Calculated properties

Q: What does DFT-PBE give for tetragonal MnFeNi2 (P4/mmm)?
A: The atomic volume is 11.4 Å³ per atom.

Q: What does rVV10 give for tetragonal Fe4Co3Ni (I4/mmm) (under biaxial strain of +2.4% in the (100) plane, other dimensions fixed)?
A: The calculated band gap Eg is 0.00 eV.

Task: estimate the DFT-PBEsol result for B1 AgCl (+1.5% shear, axes [001] and [110]).
Answer: energy difference ΔE with respect to the unstrained lattice 0.057 meV per atom and shear stress τ 0.071 GPa

Q: What does DFT-HSE06 give for tetragonal Pb2TiSnO6 (I4mm)?
A: The calculated min. direct gap is 3.810 eV.

Q: What does DFT (LDA) give for tetragonal NaMnBi (P4/nmm) (biaxially strained by -1.5% in the (110) plane)?
A: The largest on-site spin moment is 3.689 μ_B.
Experiment gives unstrained NaMnBi (PbFCl type, P4/nmm) an ordered moment of 4.58 μB (for Mn, extrapolated to 0 K).

Q: What does DFT-HSE06 give for 3R-WS2 (R3m)?
A: The calculated band gap Eg is 1.60 eV.
In experiments on it, the optical gap is 2.07 eV (3R).

Task: estimate the DFT-PBEsol result for tetragonal MnFeCo3Ni3 (P4mm) (biaxially strained by +2.25% in the (001) plane).
Answer: atomic volume 10.8 Å³ per atom

Q: What does DFT-PBEsol give for CdMnS2 (C2/m)?
A: The magnetization M is 0.00 Bohr magnetons per atom.